First-principles data

Crystal & Space group & Case & Method & Remark & Result \\
\hline
reaction Ta((CH3)3CN)(N(CH3)2)2(NH)* → Ta((CH3)3CN)(N(CH3)2)2* + NH* on N-terminated ε-TaN(10-11) & - & - & harmonic transition-state theory on optB88-vdW//rev-vdW-DF2 & the same calculation in rev-vdW-DF2 missed its lab check on barriers & log₁₀ of the forward rate constant k_f (s⁻¹) at 200 °C 4.7; log₁₀ of the forward rate constant k_f (s⁻¹) at 300 °C 6.0; log₁₀ of the forward rate constant k_f (s⁻¹) at 400 °C 6.8; log10 of the reverse rate constant in s⁻¹ at 300 °C, per site at unit coverages -4.2 \\
NiSi & Pnma & randomly placed P atoms on Si sites, 3.1 per 100 lattice sites, or 6% of the Si sites & r²SCAN on PBEsol geometries & - & Fermi-level DOS per atom 0.28 states/(eV atom) \\
SiH3I adsorbed on Si-terminated PtSi(011) (axes b < a < c) & - & - & rev-vdW-DF2 & this method missed its lab check & adsorption energy E_ads (negative = bound) -0.47 eV; E_form (ref. SiH4(g), HI(g), H2(g)) -1.13 eV \\
4H-SiC(0001), with one H on each top Si atom & - & tetrakis(dimethylamido)hafnium adsorbed, 0.98 nm² cell & ωB97M-V//r²SCAN+rVV10 & not checked against measurements; on the hexagonally stacked one of this polytype's two terraces & adsorption energy for molecular (undissociated) adsorption, negative if favourable -0.74 eV \\